Simulation summary

revPBE run on Co3InN [Pm-3m, no. 221] finished: DOS within ~0.2 eV of E_F = 0.564 states/eV per atom, spin polarisation in the vicinity of the Fermi level = -43.75 %, maximum site-projected spin moment = 0.983 μB